Calculated properties

- Si substituting for Ti at the coincidence interface of C54 TiSi2(001) with Ru(0001), one antisite atom per 0.79 nm², matched at 1:3 surface cells, rotated by 29.9°, Ru strained by 2% and 1.4%, with a the shortest axis and c the longest: PBEsol (remark: not checked against measurements; an idealized interface, with no sites tried inside the Ru) impurity segregation energy at the most favourable site with respect to a substitutional lattice site in bulk TiSi2 (negative = exothermic) -2.47 eV
- gaseous Ir(C2H4)2, name: bis(ethylene)iridium: CCSD(T)//ωB97X-D3(BJ) (remark: not checked against measurements) IP_vert 7.64 eV, EA_ad 0.97 eV, VDE of the anion 1.48 eV
- otherwise hydrogen-saturated 2×1 silicon (001) surface, band of the wag of SiH2 bonded to Cl and Si (one mode per cell) at the reacting site after the step SiH2Cl2(g) → SiH2Cl* + Cl* (at the two atoms of one dimer (bare Si and bare Si)), cell area 2.4 nm²: PBEsol (remark: the product may have lower forms) harmonic frequency 754 cm^-1
- amorphous In-Ga-Zn oxide (In:Ga:Zn = 4:1:1), O atom (neighbours Ga at 1.91 Å (which has 4 O), Zn at 2.04 Å (4 O), In at 2.14 Å (5 O), In at 2.21 Å (6 O); 3.8 Å from the defect) at an O vacancy (charge +2; the missing O was bonded to 2 In, 1 Ga and 1 Zn; nearest metals Ga at 2.3 Å, In at 2.3 Å, In at 2.5 Å, Zn at 2.7 Å and In at 3.6 Å): r2SCAN (remark: such values missed their lab check; a learned potential made the glass; includes a lasting rearrangement of the glass) ¹⁷O quadrupolar coupling constant C_Q 1.89 MHz, asymmetry parameter of the nuclear quadrupole interaction 0.67
- monoclinic zirconia, Zr vacancy defect neighboring Cl replacing O, most stable configuration of each charge state: HSE06 (remark: not checked against measurements) P_min (q = -3, E_F at VBM), lowest principal value of the elastic dipole tensor P_ij (P > 0 for expansion) 3.4 eV, median eigenvalue of P_ij for q = -3 and E_F = E_v (positive = lattice expansion) 10.4 eV, highest principal component of the elastic dipole tensor, P_max (charge state -3, Fermi level at the valence band maximum, positive for expansion of the host) 20.0 eV
- reaction GeH2(NH3)(g) + e⁻ → GeH(NH3)⁻(g, weakly bound fragment complex) + H(g): r2SCAN-D4//ωB97X-D3(BJ) (remark: not checked against measurements) thermochemical threshold E_th(0 K) 2.30 eV
- cubic tungsten (W) in Im-3m, cubic, freestanding 1.19-nm-thick (111)-oriented thin film, d = 13 ML, current parallel to [10-1], T = 300 K: r2SCAN (remark: not checked against measurements) ballistic Landauer conductance per unit width at μ − E_F = -0.2 eV 6.98 G₀/nm, ballistic Landauer conductance per unit width at μ − E_F = -0.1 eV 6.76 G₀/nm, ballistic Landauer conductance per unit width at μ − E_F = +0.1 eV 7.00 G₀/nm, ballistic Landauer conductance per unit width at μ − E_F = +0.2 eV 6.02 G₀/nm
- orthorhombic nickel monosilicide (NiSi) in Pnma, orthorhombic, Ru(i) migration, lattice constants ordered as b < a < c: optB86b-vdW on r2SCAN geometries (remark: not checked against measurements) E_m along [010] 2.83 eV, upper limit of the migration energy within the (001) plane 3.33 eV, upper limit on the migration energy for diffusion in all three dimensions 3.33 eV, E_sol of Ru at the highest saddle point (μ_Ru = E_bulk) 3.47 eV, E_int − E_min, with E_int for the true interstitial and E_min for the lowest-energy form, on a host site 1.96 eV, migration barrier for purely interstitial diffusion, without occupying a host lattice site 1.76 eV